DFT results

[r2SCAN-D4//ωB97X-D3(BJ)] O atom elimination from IrO2Cl upon gas-phase electron capture to leave the IrOCl⁻ anion (remark: not checked against measurements; a ground state's spin is unsure): thermochemical threshold energy at 0 K = 2.63 eV
[r2SCAN+rVV10] TiN(111), with a full layer of O in the places of the next N, and H on one O in three, dichlorobis(cyclopentadienyl)hafnium adsorbed, 0.93 nm² cell (remark: not checked against measurements): molecular adsorption energy (negative if bound) = -1.08 eV
[r2SCAN+rVV10//rev-vdW-DF2] dissociation of adsorbed CNH into adsorbed CN and H on the Al/Ni-terminated NiAl(110) surface (remark: not checked against measurements): reaction energy (each species adsorbed separately) = -0.19 eV
[RPBE ΔSCF on r2SCAN+rVV10 geometries] bare Ru(0001) surface, O atom (bonded to N, and to Ru of the surface) of intact adsorbed N2O, surface coverage 0.99 nm⁻² (remark: at best metastable, as a reacted form is lower): core-level O 1s binding energy (from the Fermi level, calibrated to one measured line) = 530.21 eV
[binary-encounter-Bethe (BEB) theory on Hartree-Fock orbitals with an ωB97M-V threshold] gaseous Mo(MeCp)(NO), name: (methylcyclopentadienyl)(nitrosyl)molybdenum (remark: not checked against measurements; its ionization threshold is unsure; Hartree-Fock's electronic state may differ from DFT's; a ground state's spin is unsure): total electron-impact ionization cross section at 8 eV = 0.244 Å², total electron-impact ionization cross section at 10 eV = 0.702 Å², total electron-impact ionization cross section at 12 eV = 1.86 Å², total electron-impact ionization cross section at 15 eV = 3.72 Å², total electron-impact ionization cross section at 20 eV = 7.72 Å², total electron-impact ionization cross section at 30 eV = 13.9 Å²
[ωB97M-V//ωB97X-D3(BJ)] gaseous V(OMe)3, name: trimethoxovanadium: change in the cation's energy on relaxing from the neutral's geometry = -0.92 eV
[r2SCAN+rVV10] Al(100) + 6.3 F/nm² (adsorbed on the bare surface), in-plane supercell area: 1.27 nm2 (remark: a rebuilt layer, which a real surface needn't reach): mean Bader charge before the modification (lifted surface Al bonded to 3 F of the added atoms) = 0.00 e, mean length of the intact back bonds to Al before the modification (lifted surface Al bonded to 3 F of the added atoms) = 2.820 Å, mean length of the intact back bonds to Al after the modification (lifted surface Al bonded to 3 F of the added atoms) = 2.540 Å
[transition-state theory on optB88-vdW//r2SCAN+rVV10] amorphous SiO2 with 4.1 OH per nm², reaction [C4H7O2]* + HfCl4 → Cl* + [C4H7O2]HfCl3 at a full inhibitor layer of butanoic acid (bound by nPrCOOH + OH* → C4H7O2* + H2O; 3.4 per nm²), 1.45 nm² cell, gas at 10 Pa (remark: not checked against measurements; an unconfirmed saddle; one patch of a glass that a learned potential made; the separated products may be too high; the slab has a lower form; with estimated vibrations): log10 of the net rate per site in s⁻¹, ignoring competing reactions (150 °C) = -5.3, log10 of the net rate per site in s⁻¹, ignoring competing reactions (250 °C) = -2.1, log10 of the net rate per site in s⁻¹, ignoring competing reactions (350 °C) = 0.0